DFT results

PBEsol predicts that Sm3TaO7 (No. 38) has a largest e_33 over all crystal orientations of 1.88 C/m², a piezoelectric charge coefficient d_33 along the direction of its maximum of 18.9 pC/N, a maximum longitudinal piezoelectric voltage coefficient of 73.1 mV m/N, a maximum shear-mode piezoelectric charge coefficient of 20.5 pC/N, a d_h of 9.8 pC/N and a largest squared coupling factor of the longitudinal thickness mode of 10.7 %.
PBEsol gives sodium tin trifluoride (NaSnF3) (No. 186) a largest e_33 over all crystal orientations of 0.53 C/m², a piezoelectric charge coefficient d_33 along the direction of its maximum of 27.4 pC/N, a maximum longitudinal piezoelectric voltage coefficient of 450.8 mV m/N, a maximum shear-mode piezoelectric charge coefficient of 59.6 pC/N, a d_h of 20.1 pC/N and a largest squared coupling factor of the longitudinal thickness mode of 20.3 %.